First-principles data

We ran r²SCAN+rVV10 on orthorhombic C3H3F3NNaO3S (Pnma) and found that its Bader partial charge averaged over F sites is -0.67 e.

We ran r²SCAN on trigonal YMgCu2Ga2 (P-3m1) and found that its modulus of rigidity is 51.8 GPa, its Young's modulus is 130 GPa, its transverse contraction ratio is 0.26, its density is 6.06 g/cc, its bulk modulus (K) is 86.8 GPa and its AU is 0.24.

We ran r²SCAN on Ta4Cr (I4/m) and found that its magnetic moment per atom is 0.00 Bohr magnetons per atom.

We ran r²SCAN on TbMg3 (Fm-3m) and found that its Drude plasma energy ħΩ_p is 4.66 eV, its √⟨v_F²⟩ is 6.69 ×10⁵ m/s and its interconnect figure of merit ρλ is 15.3 ×10⁻¹⁶ Ω m².

When CH10Cl3MnNO2 (P21/c) is calculated with r²SCAN+U+rVV10, the me* along b is 0.49 m₀, the electron mass 17° off the [101] direction is 0.54 m₀ and the electron mass 4° off the [10−1] direction is 0.77 m₀.

When Au3In2Bi2 (C2/m) is calculated with r²SCAN+rVV10, the calculated electronic band gap is 0.00 eV.

When Ca2CuAu3Al4 (P-4m2) is calculated with r²SCAN, the n(Cu 3d) per atom summed over filled states is 9.8, the centroid of the occupied Cu 3d PDOS (EF = 0) is -3.27 eV, the n(Au 5d) per atom summed over filled states is 9.6, the centroid of the occupied Au 5d PDOS (EF = 0) is -5.61 eV, the n(Al 3p) per atom summed over filled states is 2.6 and the centroid of the occupied Al 3p PDOS (EF = 0) is -3.06 eV.

When BaRh2Sb2 (P4/nmm) is calculated with r²SCAN, the reflectance at a wavelength of 450 nm is 35 %, the reflectance at a wavelength of 550 nm is 46 %, the reflectance at a wavelength of 633 nm is 48 % and the reflectance at a wavelength of 650 nm is 48 %.

When trigonal NaPdTeO6 (P-31c) is calculated with r²SCAN, the oxygen electric field gradient (Vzz) is -10.5 ×10²¹ V/m², the asymmetry parameter η of the O EFG tensor is 0.83, the magnitude of the O quadrupole coupling constant is 6.49 MHz and the highest-frequency O NQR line is 1.76 MHz.

When tetragonal BaCdSbCl (P4/nmm) is calculated with r²SCAN+rVV10, the density of states at the Fermi energy including spin-orbit interaction is 0.014 per eV per atom.

When L12 Pd3Pt (Pm-3m) is calculated with r²SCAN, the magnetic moment per atom is 0.37 Bohr magnetons per atom.

When rhombohedral Lu2NiGeO6 (R-3) is calculated with r²SCAN+U, the ab-plane effective electron mass is 3.9 m₀ and the effective electron mass in the c direction is 4.2 m₀.